Simulation summary

formula	case	method	remark	ionization potential [eV]
GeS	sheet	PW91	-	5.15
Mg2SnBr6	sheet	HSE06	-	6.98
Hf2Ti2S4TeSe3	two-dimensional structure, -1.5% uniaxial strain along a shortest lattice vector	r2SCAN	doubtful	5.55
Al2SeS	two-dimensional structure, on the lattice of Ga2SeS	WC	doubtful	6.02
Bi4S3Te3	two-dimensional structure	r2SCAN	-	5.65
GeSb2S2Te2	sheet, +1.6% biaxial strain in its plane	r2SCAN	doubtful	6.48
WMoS4	two-dimensional structure, on the lattice of WMoSe4	PBE	-	5.57
Bi2Al2As3Cl3	two-dimensional structure	rVV10	doubtful	5.41
As2Se3	two-dimensional structure, +1.2% uniaxial strain along a shortest lattice vector	LDA	-	5.34
ZrMoS4	two-dimensional structure, +3.6% biaxial strain in its plane	optB88-vdW	-	6.32
Cr2I2ClBr3	two-dimensional structure	SCAN	doubtful	6.80
SnS2	two-dimensional structure	HSE06@PBE	-	7.38
CdSb2SnS6	two-dimensional structure	PBE	-	5.63
Sn4S5Se3	two-dimensional structure, +2.4% biaxial strain in its plane	r2SCAN	doubtful	6.63
InGaSSe	two-dimensional structure	BLYP	doubtful	5.65
MoSTe	two-dimensional structure	r2SCAN	doubtful	5.59
CdPb3O4	two-dimensional structure, +1.6% biaxial strain in its plane	rev-vdW-DF2	doubtful	4.39
GeSe	two-dimensional structure	HSE03	-	4.38
WAsBr	two-dimensional structure, +0.5% biaxial strain in its plane	BLYP	doubtful	5.43
BiSb3Se6	two-dimensional structure, +2.25% biaxial strain in its plane	PBEsol	-	5.60
As2Te3	two-dimensional structure, +4.8% biaxial strain in its plane	PBE+D3(BJ)	-	5.03
ScFeCl6	two-dimensional structure, +2% biaxial strain in its plane	PBE	-	7.38
SnSe2	two-dimensional structure, -1.2% uniaxial strain in its plane, at right angles to a shortest lattice vector	r2SCAN	-	6.32
MoWTe4	two-dimensional structure	HSE06@PBE	-	4.89
BiOI	two-dimensional structure	RPBE	-	6.17
GeSb2Se2Te2	two-dimensional structure, +3.6% biaxial strain in its plane	LDA	doubtful	6.18
W2Se3Te	two-dimensional structure	PBE	doubtful	5.17
InS	sheet	HSE06@PBE	-	6.85
Ge2SeTe	two-dimensional structure, +2% biaxial strain in its plane	rev-vdW-DF2	-	4.71
WSeTe	two-dimensional structure, +4.8% biaxial strain in its plane	PBEsol	doubtful	5.29
Sb2Se2Te	two-dimensional structure	PBE	doubtful	5.03
SnBiSbTe4	two-dimensional structure	HSE06@PBE	-	4.93